First-principles data

r2SCAN+rVV10 run on tetragonal (P42/nmc) Hf0.5Zr0.5O2 with Al on 9.38% of the cation sites and P on 9.38% of the cation sites, stress-free, one quasi-random Hf13Zr13Al3P3O64 cell (remark: this method missed its lab check; the tetragonal cell is distorted, and is tetragonal only on average) finished: mean strain-clamped static permittivity, electronic plus ionic = 24.7, smallest principal value of ε_r^S (static) = 19.4, middle principal static relative permittivity at fixed strain = 25.5, maximum principal value of the clamped static dielectric tensor (constant strain) = 29.1
ωB97M-V//PBE0-D3(BJ) run on gas-phase reaction SiH3Cl + NH3 → SiH2Cl(NH2) + H2 (remark: not checked against measurements; the barrier from the reactants' complex may be much higher) finished: enthalpy of activation at 298 K (one step, relative to separated reactants) = 136.8 kJ/mol, one-step Gibbs free energy barrier at 298 K and 1 bar relative to the separated reactants = 179 kJ/mol, one-step Gibbs free energy barrier at 500 K and 1 bar relative to the separated reactants = 207 kJ/mol, one-step Gibbs free energy barrier at 700 K and 1 bar relative to the separated reactants = 235 kJ/mol
harmonic transition-state theory on RPBE//rev-vdW-DF2 run on MoI(a) → Mo(a) + I(a) dissociation step on the Mo(111) facet finished: log10 of the forward rate constant in s⁻¹ at 200 °C = 9.1, log10 of the forward rate constant in s⁻¹ at 300 °C = 9.6, log10 of the forward rate constant in s⁻¹ at 400 °C = 10.0, log10 k_b (s⁻¹ per site, unit coverages) at 300 °C = 8.5
HSE06 run on Ca6Cu2Sn7 (C2/m, no. 12), r²SCAN geometry, b < c < a setting finished: resistivity-mean free path product ρλ in the constant-λ approximation (from the orientationally averaged conductivity) = 29.0 ×10⁻¹⁶ Ω m²
HSE06 ΔSCF on r2SCAN+rVV10 geometries run on Cl-terminated Si(100)-(2×1) (one Cl per dimer atom), O atom (in CH2O2; bonded to C, and to Si of the surface) of reacted HCOOH (inserted into a surface Si-Si bond), surface coverage 0.85 nm⁻² (remark: not checked against measurements; other products may be lower) finished: E_B(O 1s) − E_B(O 1s, O bonded to C in HCOOH gas) = -1.53 eV
PBE0-D3(BJ)//ωB97X-D3(BJ) run on gas-phase dissociation GaHMeCl → GaMeCl + H (remark: not checked against measurements) finished: bond strength (BDE, 0 K) = 3.17 eV
HSE06 run on stack of Al2SiO5 on GaN(0001), interface 2, GaN with N polarity, (000-1) plane, adjoining Al2SiO5 (remark: one small model of the interface; this method missed its lab check) finished: valence band edge of GaN relative to that of amorphous Al2SiO5 = 0.95 eV, conduction band edge offset between GaN and amorphous Al2SiO5 (positive when the GaN edge is lower) = 1.56 eV
scalar-relativistic ωB97M-V run on neutral Zr atom interacting with a neutral Hg atom in vacuum, spin treatment: unrestricted, state: lowest found (remark: unlike r2SCAN's) finished: difference between the numbers of majority- and minority-spin electrons at 0.7 Å = 2, difference between the numbers of majority- and minority-spin electrons at 0.8 Å = 0.00, difference between the numbers of majority- and minority-spin electrons at 1 Å = 2, difference between the numbers of majority- and minority-spin electrons at 2.6 Å = 2, difference between the numbers of majority- and minority-spin electrons at 2.8 Å = 2
RPBE on rescaled rev-vdW-DF2 geometries run on atomic nitrogen occupying a subsurface interstice of nickel/silicon-terminated NiSi(111), axes b < a < c, 1.3 N atoms/nm², most stable site up to 2.15 Å deep (remark: the same calculation in rev-vdW-DF2 missed its lab check on pure metals) finished: ΔE_abs for NH3(g) → N(abs) + 3/2 H2(g) (negative if exothermic) = 2.13 eV, relative energy (on-surface nitrogen taken as zero) = 1.64 eV
HSE06 run on C_i near the SiO2/4H-SiC interface on the polar c-plane faces, 3.3 Å into the amorphous SiO2 from interface 1, the Si face, (0001), of 4H-SiC against SiO2, bonded to 1 O + 1 Si at charge +2, bonded to 1 O + 2 Si at charge -2 (remark: one site in one model) finished: total spin magnetization in charge state +2 = 0.00 μB, d(C–O), shortest bond of the C atom, q = +2 = 1.107 Å, atomic charge of C in the intrinsic atomic orbital basis, charge state +2 = 0.33 e
r2SCAN + spin-orbit coupling run on Sc2Pt (Pnma), r2SCAN structure, axes b < a < c finished: ballistic conductance per unit area across the (111) plane = 0.296 ×10¹⁵ S/m²
r2SCAN ΔSCF run on InGaZnO4 (P2/m, no. 10), Sn-Li pair (Sn(Ga)–Li(Zn)), Ga and Zn ordered in rows, charge 0, atom: O with 1 Ga at 1.89 Å, 1 Zn at 2.01 Å, 1 Li at 2.08 Å and 1 Sn at 2.08 Å, 2.1 Å from the defect (remark: such values missed their lab check) finished: O 1s core-level shift relative to the same site in the perfect crystal = 0.24 eV, O 1s core-level binding energy shift relative to the average over O sites in the perfect crystal = 0.31 eV, initial-state component of the oxygen 1s XPS chemical shift, referenced to the same crystallographic site in the defect-free host = 0.20 eV, final-state term of the O 1s CLS (referenced to the equivalent site in the defect-free bulk) = 0.04 eV
transition-state theory on rev-vdW-DF2//r2SCAN+rVV10 (no better than guessing on published processes) run on bare copper(111) versus amorphous SiO2, OH coverage 4.1 nm⁻², initial uptake of (cyclopentadienyl)tris(dimethylamido)hafnium after the inhibitor acetic acid (100 Pa; a layer with a one-molecule gap in each cell wherever it stays), precursor partial pressure 10 Pa (remark: this method missed its lab check on sticking probabilities; first steps on ideal surfaces, not a film's selectivity; one patch of a glass that a learned potential made; the slab has a lower form; this approach missed its lab check on selectivity; uptake on Cu(111) is rough; uptake on SiO2 is rough) finished: log10[uptake rate on Cu(111) / uptake rate on SiO2] at 150 °C = -6.8
detailed balance with unit sticking on optB88-vdW//rev-vdW-DF2 run on SiF4 adsorbed on the (111) facet of NiSi2 with Si as the terminating layer (remark: the same calculation in rev-vdW-DF2 missed its lab check on binding energies) finished: lg(k_des/s⁻¹) at T = 200 °C = 12.4, lg(k_des/s⁻¹) at T = 300 °C = 12.7, lg(k_des/s⁻¹) at T = 400 °C = 12.9
HSE06-D3(BJ)//r2SCAN+rVV10 run on non-crystalline Si3N4 with 4.3 surface NH2 and 4.3 surface NH per square nanometer, (cyclopentadienyl)tris(dimethylamido)hafnium adsorbed on a full inhibitor layer of acetic acid (bound by AcOH + NH2* → C2H3O2* + NH3; 4.3 per nm²), less one molecule per cell,, 1.16 nm² supercell (remark: not checked against measurements; one patch of a glass that a learned potential made; the slab has a lower form) finished: E_ads of the molecule (negative = bound) = -0.92 eV
RPBE ΔSCF on r2SCAN+rVV10 geometries run on clean NiAl(110), C atom (bonded to N and 3 C) of intact adsorbed tBuNH2, surface coverage 1.08 nm⁻² (remark: its lab check passed, but had no case like this; the hole is probably overscreened in this small cell) finished: C 1s XPS peak position on a Fermi-referenced binding-energy scale calibrated with one measured line = 286.72 eV
r2SCAN+rVV10 run on hydroxylated wurtzite ZnO(0001) surface with a bridging OH density of 5.6 nm⁻², reaction O-H* + Ga(NMe2)3 → O-Ga(NMe2)2* + HNMe2 (first ligand exchange), 1.08 nm² surface cell (remark: the polar slab has an unscreened field) finished: d(H–N) at the TS (bond formed) = 1.76 Å, d(Ga–O) at the TS (bond formed) = 1.86 Å, transition-state interatomic distance of the O–H bond broken in the reaction = 0.99 Å, transition-state interatomic distance of the Ga–N bond broken in the reaction = 2.64 Å, lower bound on ν_imag at the transition state = 87 1/cm
HSE06 run on α-Al2O3, Al vacancy (V(Al)), charge +2, spin 3/2, about C1 symmetry, nucleus: Al with 6 O at 1.82 to 2.00 Å, 3.49 Å from the atom with the most spin (remark: a lower, rearranged state exists; the state is in doubt; the sign means little, as η is near 1) finished: ²⁷Al nuclear quadrupole coupling constant (NQCC) = -2.84 MHz, quadrupole asymmetry parameter = 0.95
ωB97M-V//ωB97X-D3(BJ) run on gas-phase dissociation InH3(PH3)⁺ (in loosely held pieces) → InH2(PH3)⁺ + H (remark: not checked against measurements) finished: dissociation energy at 0 K = 1.48 eV
r2SCAN+rVV10 run on Sc-for-Ga and O-for-N co-substitution pair at the (21-30) 180° domain wall of wurtzite-structure GaN, an IDB* broken by a kink at every 2.5 cells, which steps forward by shifting these kinks along, carrying one defect of charge +1 on every 87 Å² of wall, placed at (0.333, 0.667, 0) and (-0.333, 0.333, 0) in the cell of the non-polar parent finished: shortest bond distance around Sc at the energetically preferred domain-wall site = 2.01 Å, Bader charge on Sc at the lowest-energy domain-wall site = 1.92 e, shortest bond distance around O at the energetically preferred domain-wall site = 1.95 Å, Bader charge on O at the lowest-energy domain-wall site = -1.38 e, distance from Sc to its nearest bonded neighbour in the preferred domain = 2.03 Å, net Bader charge of Sc in the lower-energy domain = 1.92 e
r2SCAN+rVV10 run on wurtzite AlN with Nd on 25% of the cation sites, stress-free, one quasi-random Al36Nd12N48 cell, uniform polarization reversal through the layered hexagonal structure (remark: this method missed its lab check; real films switch at far lower fields) finished: intrinsic coercive field from the maximum slope of the switching path, forward = 37.2 MV/cm, E_c (intrinsic, max. path slope, backward) = 32.9 MV/cm
r2SCAN run on Σ5 (430)/(100)[001] asymmetric tilt grain boundary in bcc Ta finished: nearest-neighbor Ta-Ta distance (shortest) = 2.64 Å
transition-state theory on r2SCAN+rVV10 run on clean copper (111) surface, reaction [C5H7O2]* + Hf(NEtMe)4 → NEtMe* + [C5H7O2]Hf(NEtMe)3* (Hf(NEtMe)4 = tetrakis(ethylmethylamido)hafnium) at a full inhibitor layer of acetylacetone (enol) (bound by Hacac → C5H7O2* + ½ H2; 2.7 per nm²), less one molecule per cell,, lateral cell area 1.48 nm², under 10 Pa of gas (remark: not checked against measurements; a product has no bond to the surface, and might desorb; from a constrained structure, not a true saddle; with estimated vibrations) finished: log k_b (base 10, backward reaction, s⁻¹) at 250 °C = 3.8
harmonic transition-state theory on optB88-vdW//rev-vdW-DF2 run on cyclo[CH2CH2CH2CHCHCH]* → chd* + H* on Ru(0001), chd: 1,3-cyclohexadiene (remark: the same calculation in rev-vdW-DF2 missed its lab check on barriers) finished: log10 of the forward rate constant in s⁻¹ at 200 °C = 8.3, log10 of the forward rate constant in s⁻¹ at 300 °C = 9.1, log10 of the forward rate constant in s⁻¹ at 400 °C = 9.7, log10 k_b (s⁻¹ per site, unit coverages) at 300 °C = 6.7